DFT results

Within r2SCAN on r2SCAN+rVV10 geometries, one Kr atom in TiSi2O6 in non-crystalline form (at one cell's lowest site, centred 3.21 Å from the nearest atom of the undisturbed glass, closest contact Kr to O 3.25 Å) (remark: not checked against measurements; a learned potential made the glass) is found to have a solution energy (from the free gas, negative if bound) of -0.04 eV.

Within PBEsol on r2SCAN geometries, Ta on Ru's site in Ru2Al3 [I4/mmm] (rich limits set by the pure elements or spontaneous vacancies, ignoring other compounds) (remark: not checked against measurements) is found to have a solution energy (Ru-rich, Ta from bulk Ta) of 1.70 eV and a solution energy (Al-rich, Ta from bulk Ta) of 0.02 eV.

Within rev-vdW-DF2 on r2SCAN+rVV10 geometries, one N2 molecule in Nb2O5 in non-crystalline form (at one cell's lowest site, centred 1.13 Å from the nearest atom of the undisturbed glass, closest contact N to O 2.66 Å) (remark: not checked against measurements; a learned potential made the glass; bonds of the glass change; the energy may include a settling of the glass) is found to have a solution energy (from the free gas, negative if bound) of -0.33 eV.

Within PBEsol on r2SCAN geometries, the point defect Sn_C in titanium aluminum carbide (Ti2AlC) [P63/mmc] (remark: not checked against measurements) is found to have a solution energy (against bulk Sn and diamond) of 7.09 eV.

Br trapped at a vacancy of N in WN [Pm-3m] (Br next to 4 W and 8 N, including the vacancy's formation, Br taken from Br2 gas, removed N referred to the pure element) was studied in PBEsol on rescaled r2SCAN geometries (remark: not checked against measurements; the small cell strains the trapped impurity, raising its energy), where its solution energy (without zero-point energy) equals 5.24 eV and its solution energy (with zero-point energy from r2SCAN) equals 5.28 eV.

Within optB86b-vdW on r2SCAN geometries, the point defect Fe_Mo in molybdenum carbide (Mo2C) [Pbcn] (rich limits set by the pure elements or spontaneous vacancies, ignoring other compounds) (remark: not checked against measurements) is found to have a solution energy (Mo-rich, Fe from bulk Fe) of 0.89 eV and a solution energy (C-rich, Fe from bulk Fe) of 0.61 eV.

Within PBEsol on r2SCAN geometries, Cr on Al's site in TiAl3 [I4/mmm] (the lowest of the inequivalent sites) (remark: not checked against measurements) is found to have a solution energy (against bulk Cr and bulk Al) of 1.63 eV.

Within PBEsol on r2SCAN geometries, Sb on N's site in Nb2N [P-31m] (the lowest of the inequivalent sites) (remark: not checked against measurements) is found to have a solution energy (against bulk Sb and N2) of 9.01 eV.

Within optB86b-vdW on r2SCAN geometries, Be on N's site in TaN [P-6m2] (rich limits set by the pure elements or spontaneous vacancies, ignoring other compounds) (remark: not checked against measurements; may not be converged with the cell's size) is found to have a solution energy (Ta-rich, Be from bulk Be) of 3.67 eV and a solution energy (N-rich, Be from bulk Be) of 6.34 eV.

One H2 molecule in WO3 in non-crystalline form (at one cell's lowest site, centred 2.89 Å from the nearest atom of the undisturbed glass, closest contact H to O 2.65 Å) was studied in r2SCAN+rVV10 (remark: not checked against measurements; a learned potential made the glass; its cells are open ones, with large voids), where its solution energy (from the free gas, negative if bound) equals -0.12 eV and its zero-point correction to the solution energy equals 0.06 eV.

an extra Ta atom in amorphous Zr41Si11N48 (relaxed from the largest voids, mean over sites) was studied in r²SCAN (remark: not checked against measurements; a learned potential made the glass; the glass settled further at some sites), where its solution energy (against bulk Ta) equals 0.55 eV.

Within optB86b-vdW on r2SCAN geometries, the point defect La_Ti in titanium carbide (TiC) [Fm-3m] (rich limits set by the pure elements or spontaneous vacancies, ignoring other compounds) (remark: not checked against measurements) is found to have a solution energy (Ti-rich, La from bulk La) of 6.04 eV and a solution energy (C-rich, La from bulk La) of 5.18 eV.

Rh interstitial in a-Sc2O3 (charge -1, Fermi level at mid-gap, mean over cells' lowest sites) was studied in PBEsol on r2SCAN geometries (remark: not checked against measurements; a learned potential made the glass; the glass settled further in some cells), where its solution energy (against bulk Rh) equals 3.06 eV and its solution energy (against a free Rh atom) equals -3.61 eV.

Within PBEsol on r2SCAN geometries, the point defect Ag_Si in titanium silicide (TiSi) [Pnma] (remark: not checked against measurements) is found to have a solution energy (against bulk Ag and bulk Si) of 2.54 eV.

Within DD-PBE0 on r2SCAN geometries, one excess Co atom in amorphous Si-rich silicon nitride (SiN) hydrogenated to 13 at.% H (charge -1, Fermi level at mid-gap, mean over cells' lowest sites) (remark: not checked against measurements; the glass is a bond-switching model; this method may prefer other sites) is found to have a solution energy (against a free Co atom) of -2.37 eV.

Within r²SCAN, Ir interstitial in a-Sc2O3 (charge +2, Fermi level at mid-gap, mean over cells' lowest sites) (remark: not checked against measurements; a learned potential made the glass) is found to have a solution energy (against bulk Ir) of 3.10 eV and a solution energy (against a free Ir atom) of -4.00 eV.

Ga on Al's site in V2AlC [P63/mmc] was studied in optB86b-vdW on r2SCAN geometries (remark: not checked against measurements), where its solution energy (against bulk Ga and bulk Al) equals 0.00 eV.

The point defect Zn_Al in Ni-Al compound Ni2Al3 [P-3m1] (the lowest of the inequivalent sites) was studied in optB86b-vdW on r2SCAN geometries (remark: not checked against measurements), where its solution energy (against bulk Zn and bulk Al) equals 0.78 eV.

Within r²SCAN, an extra Pd atom in amorphous Mo2C (relaxed from the largest voids, mean over sites) (remark: not checked against measurements; a learned potential made the glass) is found to have a solution energy (against bulk Pd) of 1.45 eV.

Within r²SCAN, Mg interstitial in a-Ru72B28 (relaxed from the largest voids, mean over sites) (remark: not checked against measurements; a learned potential made the glass) is found to have a solution energy (against bulk Mg) of 0.72 eV.

The point defect In_Ta in tantalum nitride (Ta4N5) [I4/m] was studied in r²SCAN (remark: not checked against measurements), where its solution energy (against bulk In and bulk Ta) equals 4.25 eV.

One Kr atom in Al3O3N in non-crystalline form (at one cell's lowest site, centred 2.1 Å from the nearest atom of the undisturbed glass, closest contact Kr to Al 2.51 Å) was studied in PBE0-D3(BJ) on r2SCAN+rVV10 geometries (remark: not checked against measurements; a learned potential made the glass; bonds of the glass change), where its solution energy (from the free gas, negative if bound) equals 3.09 eV.

Cr interstitial in a-Si3N4 (charge +2, Fermi level at mid-gap, mean over cells' lowest sites) was studied in HSE06 on r2SCAN geometries (remark: not checked against measurements; a learned potential made the glass; the guest binds to a flaw of the glass in some cells; the glass settled further in some cells), where its solution energy (against a free Cr atom) equals -2.58 eV.

The point defect Fe_P in molybdenum phosphide (MoP) [P-6m2] (rich limits set by the pure elements or spontaneous vacancies, ignoring other compounds) was studied in r²SCAN (remark: not checked against measurements), where its solution energy (Mo-rich, Fe from bulk Fe) equals 1.74 eV and its solution energy (P-rich, Fe from bulk Fe) equals 3.16 eV.

The point defect Fe_Ta in Ta [Im-3m] was studied in r²SCAN (remark: not checked against measurements), where its solution energy (against bulk Fe) equals 0.41 eV.

Within optB86b-vdW on r2SCAN geometries, the point defect Ca_Ti in titanium nitride (Ti2N) [P42/mnm] (rich limits set by the pure elements or spontaneous vacancies, ignoring other compounds) (remark: not checked against measurements) is found to have a solution energy (Ti-rich, Ca from bulk Ca) of 2.85 eV and a solution energy (N-rich, Ca from bulk Ca) of 0.67 eV.

The point defect Ca_Al in Sc-Al compound ScAl [Pm-3m] was studied in r²SCAN (remark: not checked against measurements), where its solution energy (against bulk Ca and bulk Al) equals 2.19 eV.

The point defect Nb_i in cobalt silicide (CoSi2) [Fm-3m] was studied in PBEsol on r2SCAN geometries (remark: not checked against measurements), where its solution energy (against bulk Nb) equals 0.17 eV.

an interstitial Ta impurity in hydrogenated silicon carbonitride dielectric (amorphous SiCN:H, [H] = 39 at.%) (charge +1, Fermi level at mid-gap, mean over cells' lowest sites) was studied in r2SCAN+rVV10 on r2SCAN geometries (remark: not checked against measurements; the glass is a bond-switching model), where its solution energy (against bulk Ta) equals 2.06 eV and its solution energy (against a free Ta atom) equals -6.24 eV.

Within PBEsol on r2SCAN geometries, Fe on Ta's site in TaSi2 [P6222] (remark: not checked against measurements) is found to have a solution energy (against bulk Fe and bulk Ta) of 1.60 eV.

Within r2SCAN+rVV10, one triplet O2 molecule in La2Si2O7 in non-crystalline form (at one cell's lowest site, centred 2.32 Å from the nearest atom of the undisturbed glass, closest contact O to O 2.76 Å) (remark: not checked against measurements; a learned potential made the glass; bonds of the glass change; the search can miss sites where the gas takes an electron or reacts) is found to have a solution energy (from the free gas, negative if bound) of 0.06 eV and a zero-point correction to the solution energy of 0.04 eV.

Within r²SCAN, the point defect Ir_N in niobium nitride (Nb4N3) [I4/mmm] (the lowest of the inequivalent sites) (remark: not checked against measurements) is found to have a solution energy (against bulk Ir and N2) of 7.02 eV.